{"formula": "the gas-phase dissociation MoCl4(NCMe) → MoCl3(NCMe) + Cl", "case": "NCMe: acetonitrile", "xc": "r²SCAN-D4//ωB97X-D3(BJ)", "remark": "not checked against measurements", "bond dissociation energy at 0 K [eV]": 3.60}
{"formula": "5-atom Sn cluster on the W(110) surface", "case": "adsorption only, no surface reaction", "xc": "r²SCAN+rVV10", "remark": "this method missed its lab check", "energy of the heaped or upright form less the flat-lying form [eV]": 1.41}
{"formula": "InGaZnO₄ with an amorphous structure", "case": "O atom (bonded to 3 In and 1 Ga at 1.89 to 2.50 Å), defect-free, melt-quenched sample 7", "xc": "r²SCAN with semicore states", "remark": "such values missed their lab check; a learned potential made the glass", "quadrupole coupling C_Q of ¹⁷O [MHz]": -4.02}
{"formula": "hydroxylated (1̄11)-oriented monoclinic HfO₂ surface with 2.3 × 10¹⁴ terminal and 2.3 × 10¹⁴ bridging OH per cm²", "case": "band of the bend of OH bonded to Hf (one mode per cell) at the reacting site before the step O-H* + MoO2Cl2 → O-MoO2Cl* + HCl, lateral cell size 1.3 nm²", "xc": "rev-vdW-DF2", "remark": "not checked against measurements", "infrared intensity (per cell, field normal to the surface) [km/mol]": 21}
{"formula": "Al₂O₃ (amorphous, 7.2 surface OH per nm²)", "case": "C atom (in C2H5Zn; bonded to 2 H, C and Zn) of reacted ZnEt2 (split into C2H5Zn (on O) and C2H5 (on Al)), at a coverage of 0.45/nm²", "xc": "r²SCAN+rVV10", "remark": "one small patch, and a learned potential made the glass; the surface is metastable, as it has a lower form; other products may be lower", "shortest bond length C-H [Å]": 1.09, "longest bond length C-H [Å]": 1.10, "bond length C-C [Å]": 1.53, "bond length C-Zn [Å]": 1.96, "height above the adsorbate-free surface's top heavy atom [Å]": 0.8}
{"formula": "gas-phase reaction MgCl(NHMe) → MgCl + NHMe", "xc": "a collision-limit estimate on PBE0-D3(BJ)", "remark": "not checked against measurements", "log10 of an upper bound on the high-pressure rate constant in s⁻¹ (200 °C)": -13.6, "log10 of an upper bound on the high-pressure rate constant in s⁻¹ (300 °C)": -8.1, "log10 of an upper bound on the high-pressure rate constant in s⁻¹ (400 °C)": -4.3}
{"formula": "gaseous V(iPr)Cl3⁺", "case": "rearranged, cation of: trichloro(isopropyl)vanadium", "xc": "ωB97M-V//ωB97X-D3(BJ)", "ground-state spin multiplicity": 3}
{"formula": "extra Ga atom in organosilicate glass (SiCOH) with one methyl group to three Si", "case": "in the 0 charge state, mean over the most stable site of each cell", "xc": "DFT (r2SCAN)", "remark": "this method missed its lab check; the glass is a bond-switching model", "distance from Ga to its nearest atom [Å]": 2.83}
{"formula": "clean Ru(0001) surface", "case": "Ge atom (in GeH; bonded to H, and to 3 Ru of the surface) of reacted GeH4 (split into GeH (on Ru) and 3 × H (on Ru)), at a coverage of 0.99/nm²", "xc": "PBEsol ΔSCF on r²SCAN+rVV10 geometries", "remark": "its lab check passed, but had no case like this; a 3p hole stands in for the 3d one; other products may be lower", "core-level Ge 3d5/2 binding energy (from the Fermi level, calibrated to one measured line) [eV]": 28.80}
{"formula": "isolated neutral O–K diatomic system", "case": "lowest-energy state found, with respect to the isolated atoms", "xc": "scalar-relativistic CCSD(T)", "remark": "not checked against measurements", "interaction energy (0.8 Å apart) [eV]": 75.06, "interaction energy (0.9 Å apart) [eV]": 43.31, "interaction energy (1 Å apart) [eV]": 25.57, "interaction energy (1.1 Å apart) [eV]": 15.58, "interaction energy (1.2 Å apart) [eV]": 9.751, "interaction energy (1.3 Å apart) [eV]": 6.072}
{"formula": "gas-phase abstraction Ru(EtCp)2 + OH → Ru(cyclo[C(CHCH3)CHCHCHCH])(EtCp) + H2O", "xc": "ωB97X-D3(BJ)", "activation entropy at 298 K and 1 bar (from separated reactants, doublet path) [J/(mol K)]": -140.7, "zero-point contribution to the activation enthalpy (from separated reactants, doublet path) [kJ/mol]": -1.8}
{"formula": "4H-silicon carbide", "case": "B_Si-O_C pair, minimum-energy configuration at every charge state", "xc": "hybrid DFT (HSE06)", "remark": "not checked against measurements", "change in formation energy at a hydrostatic volume change of -1.5% (charge 0) [meV]": -126, "change in formation energy at a hydrostatic volume change of +1.5% (charge 0) [meV]": 118, "change in formation energy at -2% biaxial strain in the (001) plane (charge 0) [meV]": -223, "change in formation energy at +2% biaxial strain in the (001) plane (charge 0) [meV]": 110, "change in formation energy at -1% strain under uniaxial stress along [100] in the most favourable orientation (charge 0) [meV]": -133, "change in formation energy at +1% strain under uniaxial stress along [100] in the most favourable orientation (charge 0) [meV]": -23}
{"formula": "β-Si3N4", "sg": "P63/m", "case": "Ti on Si's site next to interstitial H, charge -2, spin 1/2, about Cs symmetry, nucleus: N with 2 Si at 1.62 to 1.67 Å and 1 Ti at 1.98 Å, 1.98 Å from the atom with the most spin, mean of 2 alike", "xc": "hybrid DFT (HSE06)", "isotropic ¹⁴N hyperfine coupling a [MHz]": -2.81, "axial ¹⁴N hyperfine coupling b (A∥ = a + 2b) [MHz]": 1.32, "quadrupole coupling eQVzz/h of ¹⁴N [MHz]": 1.21, "field-gradient asymmetry η": 0.57, "net spin on the atom (in its Voronoi cell) [electrons]": 0.032, "net s spin on the atom (in its PAW sphere) [electrons]": -0.001}
{"formula": "wurtzite AlN in which Mg replaces 18.8% of the cations and 6.25% of the N sites are left vacant for charge compensation", "case": "fully relaxed, single Al₃₉Mg₉N₄₅ SQS", "xc": "DFT (r2SCAN)", "static permittivity perpendicular to c (at fixed strain)": 8.00, "static permittivity along c (at fixed strain)": 9.93}
{"formula": "alpha-germanium telluride", "case": "Mg_Ge", "xc": "r²SCAN+rVV10", "Bader charge of the Mg atom (defect charge 0) [e]": 1.60}
{"formula": "amorphous In-Ga-Zn oxide (In:Ga:Zn = 1:3:6)", "case": "O vacancy holding one H (charge 0; as H on metal; the missing O was bonded to 1 Ga and 2 Zn; nearest metals Ga at 1.7 Å, Zn at 1.8 Å, Zn at 2.2 Å, Zn at 2.6 Å and Ga at 3.2 Å)", "xc": "LAK on r²SCAN geometries", "remark": "not checked against measurements; a learned potential made the glass; this form is never the stable one in HSE06", "standard deviation of the whole ESR pattern from In, Ga and H hyperfine splittings [mT]": 96.3, "standard deviation of the whole ESR pattern from In, Ga and H hyperfine splittings (without the nucleus that adds most) [mT]": 10.2, "participation ratio of the spin (as a share of a cell of about 150 atoms)": 0.042}
{"formula": "amorphous In-Zn mixed oxide with a molar In-to-Zn ratio of 1:1", "case": "O atom (bonded to 1 In and 3 Zn; 3.36 Å from the defect) at an O vacancy holding two H (charge +2; as one H on metal and a hydroxyl; the missing O was bonded to 3 In and 1 Zn; nearest metals Zn at 1.9 Å, In at 2.2 Å, In at 2.2 Å, In at 2.7 Å and Zn at 3.3 Å)", "xc": "HSE06 on r²SCAN geometries", "remark": "such values missed their lab check; a learned potential made the glass; the structure isn't a minimum in HSE06", "quadrupole coupling C_Q of ¹⁷O [MHz]": 2.48}
{"formula": "anatase TiO₂:B,Ta (1 B and 1 Ta at Ti sites, 8-formula-unit cell)", "case": "space group P1, fully optimized lattice, most stable atomic arrangement found", "xc": "r²SCAN+rVV10", "remark": "not checked against measurements", "mean bond length of Ti [Å]": 1.940, "effective coordination number of Ti": 5.7, "mean bond length of B [Å]": 1.380, "effective coordination number of B": 3, "mean bond length of Ta [Å]": 1.954, "effective coordination number of Ta": 5.6}
{"formula": "aqueous-phase scission of the Si-C linkage by HF₂⁻ in the SiF₃-CH₃ cluster representing an organosilicate low-κ dielectric", "case": "3 extra explicit H2O, [etchant] = 1 M, associative pathway", "xc": "ωB97M-V/C-PCM//B3LYP-D4", "remark": "this method missed its lab check", "Gibbs energy barrier at 25 °C (largest rise from the reactants or any minimum reached first) [kJ/mol]": 113.4, "log10 of the Eyring rate per bond in s⁻¹ (25 °C, 1 mol/L of etchant)": -7.1}
{"formula": "clean anatase TiO₂(101)", "case": "etch step *Ti + *OH + HCl(g) → *Ti-Cl + H2O(g) (HCl turning OH into H2O; once the site has reacted with 1 HCl), lateral cell area of 1.16 nm²", "xc": "RPBE//r²SCAN+rVV10", "remark": "not checked against measurements", "adsorption energy before reaction (negative if bound) [eV]": -0.11, "reaction energy (from the separated reactants to the separated products) [eV]": 0.05, "reaction energy (from the separated reactants to the adsorbed products, before desorption) [eV]": -0.10, "desorption energy of the gaseous product [eV]": 0.14}
{"formula": "reaction Ni(EtCp)2* → Ni(cyclo[C(CHCH3)CHCHCHCH])(EtCp)* + H* on Al/Ni-terminated NiAl(110)", "xc": "harmonic transition-state theory on rev-vdW-DF2", "remark": "this method missed its lab check on barriers", "log10 of the forward rate constant in s⁻¹ (200 °C)": 4.8, "log10 of the forward rate constant in s⁻¹ (300 °C)": 6.1, "log10 of the forward rate constant in s⁻¹ (400 °C)": 7.0, "log10 of the backward rate constant in s⁻¹ (300 °C, per site at unit coverages)": 3.1, "log10 of the reaction probability per collision from the gas (300 °C)": -4.2}
{"formula": "TiB", "sg": "Pnma", "case": "r2SCAN structure, axes b < c < a", "xc": "hybrid DFT (HSE06)", "ballistic conductance per area (across the (001) plane) [×10¹⁵ S/m²]": 0.529, "ballistic conductance per area (across the (100) plane) [×10¹⁵ S/m²]": 0.480, "ballistic conductance per area (across the (010) plane) [×10¹⁵ S/m²]": 1.02, "ballistic conductance per area (across the (110) plane) [×10¹⁵ S/m²]": 0.939, "ballistic conductance per area (across the (101) plane) [×10¹⁵ S/m²]": 0.505, "ballistic conductance per area (across the (011) plane) [×10¹⁵ S/m²]": 0.893}
{"formula": "Si(001)-(2×1):H surface (termination intact outside the sites involved)", "case": "band of the umbrella of GeH3 bonded to Ge (2 modes per cell) at the reacting site after the step Ge2H6(g) → GeH3* + GeH3* (at neighbouring atoms of two dimers in one row (bare Ge and bare Ge)), lateral cell size 2.4 nm²", "xc": "r²SCAN+rVV10", "remark": "the product may have lower forms", "harmonic wavenumber of the band's lowest mode [cm-1]": 758, "harmonic wavenumber of the band's highest mode [cm-1]": 778}
{"formula": "gas-phase reaction Ir(acac)(chd) + H2 → IrH(chd) + Hacac", "case": "acac: acetylacetonato, chd: 1,3-cyclohexadiene", "xc": "transition-state theory on PBE0-D3(BJ)//ωB97M-V", "remark": "not checked against measurements; the saddle lies below the separated products; oxidative addition wasn't searched", "log10 of the rate per molecule in s⁻¹ under 100 Pa of the co-reactant (200 °C)": -7.0, "log10 of the rate per molecule in s⁻¹ under 100 Pa of the co-reactant (300 °C)": -5.1, "log10 of the rate per molecule in s⁻¹ under 100 Pa of the co-reactant (400 °C)": -3.8}